Calculated properties

| formula | space group | functional | remark | mixing energy relative to Y₅ScN₆ and Ga₅ScN₆ in the C2/m structure [meV per atom] |
|---|---|---|---|---|
| YGa₄ScN₆ (yttrium gallium scandium nitride) | C2/m, no. 12 | PET-MAD-S 1.6 (machine-learned potential) | doubtful: the cell and its end members may not have kept one structure | 65.15 |